Computed values

Formula & Case & Method & Remark & ⁶⁷Zn quadrupole coupling C_Q (eQV_zz/h) [MHz] \\
\hline
amorphous InGaZnO4 of low density (5.24 g/cm³) & Zn atom (bonded to 4 O; 3.39 Å from the defect) at an O vacancy (charge 0; the missing O was bonded to 1 In, 1 Ga and 1 Zn; nearest metals In at 1.4 Å, Ga at 1.4 Å, Zn at 2.6 Å, Zn at 3.4 Å and Zn at 3.5 Å) & LAK on r²SCAN geometries & such values missed their lab check; a learned potential made the glass; the sign means little, as η is near 1 & -23.4 \\